Pd3Ag4 [Immm], (100) surface, 7.0 Å film / r2SCAN+D3(BJ)-ATM / calculated electronic band gap: 0.0 eV
Sr2Ba2P2O [I4/mmm] / sX-LDA / calculated electronic band gap: 0.9 eV
HfAgGe2 [P4/nmm], (101) surface, 3.6 Å film / v2-sregTM / calculated electronic band gap: 0.0 eV
ordered LaSe0.5S1.5 [Imm2] / DFT-HSE06 / calculated electronic band gap: 2.5 eV
Sn2Pb3SSe4(100) slab [I4/mmm], film thickness 8.5 Å / DFT-HSE06 / calculated electronic band gap: 1.4 eV
CdBr2 [R-3m] / HSE06+D3 / calculated electronic band gap: 4.1 eV
Au2SiTe4, slab cut parallel to the (101) plane, ~10 Å thick, indexed on the ordered crystal's axes / MVS / calculated electronic band gap: 0.0 eV
Sn2OFBr(110) slab [Cmme], film thickness 7.7 Å / HISS / calculated electronic band gap: 2.9 eV
YbAl2Si2 [P-3m1] / MS-PBEl (remark: 4f levels left out) / calculated electronic band gap: 0.0 eV
SnPd7P2(110) slab [Fmmm], film thickness 7.9 Å / DFT-r2SCAN / calculated electronic band gap: 0.0 eV
Al4RuMo [Cmmm] / vdW-DF-C09 / calculated electronic band gap: 0.0 eV
In2ScYN4(010) slab [P21/m], film thickness 5.0 Å / DFT-HSE06 / calculated electronic band gap: 1.5 eV